formula & space group & case & functional & remark & static dielectric constant κ \\
\hline
RbAg2RhF6 & R-3 & -0.8% biaxial strain in the (11-20) plane & r2SCAN & - & 6.2 \\
AgGe$_2$Li$_3$O$_6$ & P2$_1$ & - & PBEsol & - & 9.8 \\
IrNaSe$_2$ & R$\bar{3}$m & - & PBEsol & doubtful & 16.4 \\
high-temperature hexagonal Al$_2$BaO$_4$ & - & +1.8% [1$\bar{1}$00]/[0001] shear strain & r2SCAN+D3(BJ)-ATM & - & 11.5 \\
Ga$_4$MgO$_7$ & C2/c & - & PBEsol & - & 22.2 \\
C$_4$Si$_3$Ti & P3m1 & - & PBEsol & - & 15.2 \\
BaBrHS & P6$_3$mc & - & r2SCAN & - & 6.9 \\
Li2LaYSe4 & P2/m & - & PBEsol & - & 20.3 \\
BeS$_2$Se$_2$Zn$_3$ & Cmm2 & +1% equibiaxial strain in (001) & PBEsol & - & 9.3 \\
KCdBiCl6 & P312 & - & PBEsol & - & 8.8 \\
BeSSe$_5$Zn$_5$ & Pm & external pressure of 1.5 GPa & PBEsol & - & 9.5 \\
CsNa$_2$O$_8$P$_2$Sc & P$\bar{3}$m1 & - & PBEsol & - & 14.6 \\